Simulation summary

compound  symmetry  functional  remark  energy relative to the Pccn structure [meV/atom]
LiMnF3  P6322  r²SCAN  not the ground state; doubtful: it includes the strain energy of another functional's geometry  -2.88